Computed values

| Formula | Space group | Case | Functional | Result |
|---|---|---|---|---|
| Pd2Cd intermetallic | P63/mmc | - | DFT-PBE | lattice constant a 5.285 Å; lattice constant c 17.56 Å; density 10.17 g/cm³; mean distance to the nearest neighbour 2.790 Å |
| ordered MoSSe0.5Te0.5 | P3m1 | +1.5% biaxial strain parallel to (0001) | PBE+D3(BJ) | lattice constant a 3.313 Å; lattice constant c 12.50 Å; density 6.463 g/cm³; mean distance to the nearest neighbour 2.491 Å; shortest distance from Mo to its first shell of neighbours 2.416 Å; longest distance from Mo to its first shell of neighbours 2.711 Å |